First-principles data

Calculations on Ba$_{2}$GdInSe$_{5}$ in No. 36 with r2SCAN+rVV10 yield a hole mass (along b) of 0.47 m_e, a hole mass (along a) of 2.5 m_e and a hole mass (along c) of 2.7 m_e.

With DFT-r2SCAN, we obtain for ScTiB$_{3}$ in No. 63 a resistivity times mean free path along worst axis of 32.8 ×10⁻¹⁶ Ω m².

Calculations on C$_{20}$H$_{24}$CuN$_{2}$O$_{4}$ in No. 2 with r2SCAN+rVV10 yield a gap slope with pressure of 1.3 meV/GPa, a calculated gap slope with log volume of -0.02 eV, a calculated least direct gap slope with log volume of -0.03 eV and a hydrostatic bulk modulus of 15.6 GPa.

Calculations on Hf$_{2}$ZnIn in No. 123 with DFT-r2SCAN yield a permittivity at 633 nm (ε1) of -0.07 and a permittivity at 633 nm (ε2) of 15.